Simulation summary

a free-standing (001) film of 4 cation layers cut from antipolar orthorhombic (Pbca) ZrO2, indexed on a 10.1 × 5.3 × 5.1 Å cell, bare by one-shot HSE06 on r2SCAN+rVV10 orbitals and geometries (remark: not checked against measurements) → bulk energy difference ΔE, parent phase minus monoclinic (P21/c) phase 54.5 meV per cation
a free-standing (111) film of 5 cation layers cut from polar orthorhombic (Pca21) HfO2, polar axis c, with 1 H2O taken up on each face per 45 Å² cell by LDA on r2SCAN+rVV10 geometries (remark: not checked against measurements) → bulk energy difference ΔE, parent phase minus monoclinic (P21/c) phase 48.6 meV per cation
a free-standing (001) film of 6 cation layers cut from polar orthorhombic (Pca21) Hf0.5Zr0.5O2, polar axis c, Hf and Zr in alternate planes, with 2 H2O taken up on each face per 26 Å² cell, faces named by its polarization as cut by PBEsol on r2SCAN+rVV10 geometries (remark: not checked against measurements) → bulk energy difference ΔE, parent phase minus monoclinic (P21/c) phase 55.8 meV per cation